DFT results

Formula	Space group	Functional	Result
Sc2ZnSb	Amm2	r2SCAN	number of electrons in occupied 5p states per Sb atom 4.1; antimony 5p band centre (filled states only, Fermi level at zero) -3.41 eV
In2S3	Fddd	r2SCAN	number of electrons in occupied 5s states per In atom 0.9; barycentre of the filled part of the In 5s band referenced to the valence band edge E_v -5.56 eV; number of electrons in occupied 5p states per In atom 1.5; number of electrons in occupied 3p states per S atom 4.6; barycentre of the filled part of the S 3p band referenced to the valence band edge E_v -1.93 eV